MgCp2 adsorbed on bare α-Al2O3(0001), associative (non-dissociative) adsorption at 0.73 nm⁻² by r2SCAN+rVV10 (remark: partly dissociated, with a bond stretched by over 18%) -> deformation energy of the surface 2.15 eV, deformation energy of the adsorbate 4.03 eV, interaction energy of the deformed adsorbate and surface -9.76 eV, nonlocal dispersion term of the adsorption energy -0.68 eV
N2H4 adsorbed on fluorinated monoclinic HfO2(001) with 7.6 bridging F per nm², associative (non-dissociative) adsorption at 0.95 nm⁻² by r2SCAN+rVV10 (remark: one of several forms of this termination; the surface is metastable, as it has a lower form) -> deformation energy of the surface 0.50 eV, deformation energy of the adsorbate 0.05 eV, interaction energy of the deformed adsorbate and surface -2.73 eV, nonlocal dispersion term of the adsorption energy -0.29 eV, zero-point energy change on adsorption 0.15 eV, highest harmonic wavenumber of the adsorbate 3492 cm-1
BiMe3 adsorbed on α-cristobalite SiO2(101) with 4.9 single silanols per nm², associative (non-dissociative) adsorption at 0.61 nm⁻² by r2SCAN+rVV10 -> deformation energy of the surface 0.05 eV, deformation energy of the adsorbate 0.01 eV, interaction energy of the deformed adsorbate and surface -0.54 eV, nonlocal dispersion term of the adsorption energy -0.26 eV
BCl3 on the 2×1 reconstructed Si(100) surface terminated by one H per dimer atom, associative (non-dissociative) adsorption at 0.85 nm⁻² by r2SCAN+rVV10 -> deformation energy of the surface 0.01 eV, deformation energy of the adsorbate 0.00 eV, interaction energy of the deformed adsorbate and surface -0.27 eV, nonlocal dispersion term of the adsorption energy -0.20 eV, zero-point energy change on adsorption 0.01 eV, highest harmonic wavenumber of the adsorbate 945 cm-1